Computed values

TiMn2P2 (I4/mmm) by LDA (VWN) => density of states N(E) averaged over approximately E_F ± 0.2 eV 0.986 states/eV per atom
Y₃CoO (yttrium cobalt oxide) (P4/mbm, no. 127) by LAK (remark: doubtful: it includes the strain energy of another functional's geometry) => E_f -1.14 eV/atom
BaTiBi2 (Cmcm) by WC => calculated VBM–CBM gap 0.00 eV
Ru₃Ga intermetallic (Fm3̄m, no. 225) by BEEF-vdW => calculated VBM–CBM gap 0.00 eV